[BEEF-vdW] WReCo2P2 [Pmn21], compare: mixture: formation energy in BEEF-vdW = -0.350 eV per atom, spread of the formation energy over BEEF-vdW's ensemble = 0.154 eV per atom, spread of the energy above the mixture of its competing phases = 80 meV per atom, share of the ensemble in which it lies below the mixture of its competing phases = 40 %
[BEEF-vdW] TaO [Pm-3m], compare: mixture: formation energy in BEEF-vdW = -1.911 eV per atom, spread of the formation energy over BEEF-vdW's ensemble = 0.235 eV per atom, spread of the energy above the mixture of its competing phases = 38 meV per atom, share of the ensemble in which it lies below the mixture of its competing phases = 24 %
[BEEF-vdW] Zn3Ni8MnN3 [P4/mmm], compare: mixture: formation energy in BEEF-vdW = -0.112 eV per atom, spread of the formation energy over BEEF-vdW's ensemble = 0.085 eV per atom, spread of the energy above the mixture of its competing phases = 13 meV per atom, share of the ensemble in which it lies below the mixture of its competing phases = 6 %
[BEEF-vdW] Pd3Ni3Mo2W [Pmmn], compare: mixture: formation energy in BEEF-vdW = -0.026 eV per atom, spread of the formation energy over BEEF-vdW's ensemble = 0.053 eV per atom, spread of the energy above the mixture of its competing phases = 17 meV per atom, share of the ensemble in which it lies below the mixture of its competing phases = 1 %
[BEEF-vdW] NdOsSi3 [I4mm], compare: mixture: formation energy in BEEF-vdW = -0.576 eV per atom, spread of the formation energy over BEEF-vdW's ensemble = 0.136 eV per atom, spread of the energy above the mixture of its competing phases = 32 meV per atom, share of the ensemble in which it lies below the mixture of its competing phases = 45 %
[BEEF-vdW] Ni11Ir24Sb [Pmmm], compare: mixture: formation energy in BEEF-vdW = 0.035 eV per atom, spread of the formation energy over BEEF-vdW's ensemble = 0.018 eV per atom, spread of the energy above the mixture of its competing phases = 11 meV per atom, share of the ensemble in which it lies below the mixture of its competing phases = 0.00 %
[BEEF-vdW] ScMn4N5 [R-3m], compare: mixture: formation energy in BEEF-vdW = -0.523 eV per atom, spread of the formation energy over BEEF-vdW's ensemble = 0.233 eV per atom, spread of the energy above the mixture of its competing phases = 4 meV per atom, share of the ensemble in which it lies below the mixture of its competing phases = 0.00 %
[BEEF-vdW] B1 scandium monoarsenide, compare: elements: formation energy in BEEF-vdW = -1.346 eV per atom, spread of the formation energy over BEEF-vdW's ensemble = 0.193 eV per atom; vs lab value: formation enthalpy -272.7 kJ/mol (NaCl type, 298 K)
[BEEF-vdW] Ga4TaZr [C2/m], compare: mixture: formation energy in BEEF-vdW = -0.321 eV per atom, spread of the formation energy over BEEF-vdW's ensemble = 0.120 eV per atom, spread of the energy above the mixture of its competing phases = 7 meV per atom, share of the ensemble in which it lies below the mixture of its competing phases = 0.00 %
[BEEF-vdW] PrC12Br2 [C2/m], compare: mixture: formation energy in BEEF-vdW = -0.325 eV per atom, spread of the formation energy over BEEF-vdW's ensemble = 0.023 eV per atom, spread of the energy above the mixture of its competing phases = 6 meV per atom, share of the ensemble in which it lies below the mixture of its competing phases = 0.00 %
[BEEF-vdW] Ag3Sc [I4/mmm], compare: mixture: formation energy in BEEF-vdW = -0.171 eV per atom, spread of the formation energy over BEEF-vdW's ensemble = 0.083 eV per atom, spread of the energy above the mixture of its competing phases = 6 meV per atom, share of the ensemble in which it lies below the mixture of its competing phases = 0.00 %
[BEEF-vdW] Ga13Tb4 [Im-3m], compare: mixture: formation energy in BEEF-vdW = -0.462 eV per atom, spread of the formation energy over BEEF-vdW's ensemble = 0.093 eV per atom, spread of the energy above the mixture of its competing phases = 10 meV per atom, share of the ensemble in which it lies below the mixture of its competing phases = 0.00 %
[BEEF-vdW] AlZr2N MAX phase, compare: mixture: formation energy in BEEF-vdW = -1.056 eV per atom, spread of the formation energy over BEEF-vdW's ensemble = 0.131 eV per atom, spread of the energy above the mixture of its competing phases = 30 meV per atom, share of the ensemble in which it lies below the mixture of its competing phases = 11 %
[BEEF-vdW] NbZr2Ge2 [P4/mbm], compare: mixture: formation energy in BEEF-vdW = -0.728 eV per atom, spread of the formation energy over BEEF-vdW's ensemble = 0.126 eV per atom, spread of the energy above the mixture of its competing phases = 23 meV per atom, share of the ensemble in which it lies below the mixture of its competing phases = 26 %
[BEEF-vdW] Hf9Os4B [P63/mmc], compare: mixture: formation energy in BEEF-vdW = -0.394 eV per atom, spread of the formation energy over BEEF-vdW's ensemble = 0.028 eV per atom, spread of the energy above the mixture of its competing phases = 46 meV per atom, share of the ensemble in which it lies below the mixture of its competing phases = 1 %
[BEEF-vdW] SnMg4As4 [Pnma], compare: mixture: formation energy in BEEF-vdW = -0.439 eV per atom, spread of the formation energy over BEEF-vdW's ensemble = 0.151 eV per atom, spread of the energy above the mixture of its competing phases = 18 meV per atom, share of the ensemble in which it lies below the mixture of its competing phases = 0.00 %
[BEEF-vdW] Nd3Pt2 [R-3], compare: mixture: formation energy in BEEF-vdW = -0.934 eV per atom, spread of the formation energy over BEEF-vdW's ensemble = 0.147 eV per atom, spread of the energy above the mixture of its competing phases = 6 meV per atom, share of the ensemble in which it lies below the mixture of its competing phases = 28 %
[BEEF-vdW] In8Cu16PbB7Se31Cl [P1], compare: mixture: formation energy in BEEF-vdW = -0.249 eV per atom, spread of the formation energy over BEEF-vdW's ensemble = 0.061 eV per atom, spread of the energy above the mixture of its competing phases = 10 meV per atom, share of the ensemble in which it lies below the mixture of its competing phases = 0.00 %
[BEEF-vdW] Sc3B4Cl [P-6m2], compare: mixture: formation energy in BEEF-vdW = -1.008 eV per atom, spread of the formation energy over BEEF-vdW's ensemble = 0.075 eV per atom, spread of the energy above the mixture of its competing phases = 29 meV per atom, share of the ensemble in which it lies below the mixture of its competing phases = 11 %
[BEEF-vdW] tetragonal tungsten silicide, compare: mixture: formation energy in BEEF-vdW = -0.316 eV per atom, spread of the formation energy over BEEF-vdW's ensemble = 0.271 eV per atom, spread of the energy above the mixture of its competing phases = 88 meV per atom, share of the ensemble in which it lies below the mixture of its competing phases = 88 %; vs lab value: formation enthalpy -22 kcal/mol (C11 tetragonal)
[BEEF-vdW] half-Heusler PdMnTe, compare: mixture: formation energy in BEEF-vdW = -0.268 eV per atom, spread of the formation energy over BEEF-vdW's ensemble = 0.190 eV per atom, spread of the energy above the mixture of its competing phases = 57 meV per atom, share of the ensemble in which it lies below the mixture of its competing phases = 4 %